InP (F-43m), cleavage on the (100) plane, cut between atomic planes 1.48 Å apart, with P outermost on one side and In on the other / r2SCAN+rVV10 on r2SCAN geometries (remark: not checked against measurements; may depend on the slab's thickness) / rigid work of separation (both faces together, unrelaxed): 3.85 J/m²